Mo8Ga40C [R-3] was studied in r2SCAN, where its C 2p PDOS per atom integrated over occupied states equals 3.1 and its centroid of the occupied C 2p PDOS (EF = 0) equals -3.89 eV. Within r2SCAN, Ba2NiH6 [Cmce] is found to have a Ba 5p PDOS per atom integrated over occupied states of 6.0, a barium 5p band centre (filled states only, valence band top at zero) of -12.45 eV, a Ni 3d PDOS per atom integrated over occupied states of 8.9, a nickel 3d band centre (filled states only, valence band top at zero) of -1.20 eV, a H 1s PDOS per atom integrated over occupied states of 1.5 and a hydrogen 1s band centre (filled states only, valence band top at zero) of -2.81 eV. CsInUBr6 [P-31c] was studied in r2SCAN+U, where its Cs 5p PDOS per atom integrated over occupied states equals 6.0, its cesium 5p band centre (filled states only, valence band top at zero) equals -7.69 eV, its In 5s PDOS per atom integrated over occupied states equals 1.9, its indium 5s band centre (filled states only, valence band top at zero) equals -2.09 eV, its In 5p PDOS per atom integrated over occupied states equals 0.8 and its U 6d PDOS per atom integrated over occupied states equals 2.2. Within r2SCAN+rVV10, C24H16Cl4Cu2FeN8 [P-1] is found to have a N 2p PDOS per atom integrated over occupied states of 3.4, a nitrogen 2p band centre (filled states only, valence band top at zero) of -5.24 eV, a H 1s PDOS per atom integrated over occupied states of 0.6, a hydrogen 1s band centre (filled states only, valence band top at zero) of -7.10 eV, a Cl 3p PDOS per atom integrated over occupied states of 5.0 and a chlorine 3p band centre (filled states only, valence band top at zero) of -4.82 eV. Within r2SCAN, LuPd5As [P4/mmm] is found to have an As 4s PDOS per atom integrated over occupied states of 1.6, a centroid of the occupied As 4s PDOS (EF = 0) of -12.44 eV, an As 4p PDOS per atom integrated over occupied states of 3.5 and a centroid of the occupied As 4p PDOS (EF = 0) of -4.99 eV. SrZnSb [C2/m] was studied in r2SCAN+rVV10, where its Zn 3d PDOS per atom integrated over occupied states equals 10, its zinc 3d band centre (filled states only, valence band top at zero) equals -7.57 eV, its Sb 5s PDOS per atom integrated over occupied states equals 1.8, its antimony 5s band centre (filled states only, valence band top at zero) equals -9.40 eV, its Sb 5p PDOS per atom integrated over occupied states equals 4.8 and its antimony 5p band centre (filled states only, valence band top at zero) equals -2.37 eV. Within r2SCAN, Hf2Ru3Al [P4/mmm] is found to have a Hf 5d PDOS per atom integrated over occupied states of 2.9, a centroid of the occupied Hf 5d PDOS (EF = 0) of -2.65 eV, a Ru 4d PDOS per atom integrated over occupied states of 7.4, a centroid of the occupied Ru 4d PDOS (EF = 0) of -2.25 eV, an Al 3p PDOS per atom integrated over occupied states of 2.0 and a centroid of the occupied Al 3p PDOS (EF = 0) of -3.41 eV. La3Sb2P [Fddd] was studied in r2SCAN+rVV10, where its La 5d PDOS per atom integrated over occupied states equals 1.9, its La 4f PDOS per atom integrated over occupied states equals 0.2, its centroid of the occupied La 4f PDOS (EF = 0) equals -1.20 eV, its Sb 5s PDOS per atom integrated over occupied states equals 1.5, its centroid of the occupied Sb 5s PDOS (EF = 0) equals -8.35 eV and its Sb 5p PDOS per atom integrated over occupied states equals 3.8.